Simulation summary

Ca2Au2Bi [Cmmm]; r2SCAN+rVV10; avg. Im ε_inter for λ from 800 to 2500 nm: 12
ZnPtIrHf [I-4m2, #119]; r2SCAN; avg. Im ε_inter for λ from 800 to 2500 nm: 12